Formula  Symmetry  System  Method  Result
Cd₆Se₅Te  #146  -2% strain applied along the [0001] axis  LDA  energy difference ΔE with respect to the unstrained lattice 2.314 meV atom⁻¹; axial stress under uniaxial loading (tensile positive) -1.218 GPa
ZrSiC₂  #156  -  PET-OMat-S (machine-learned potential)  bulk elastic modulus 153 GPa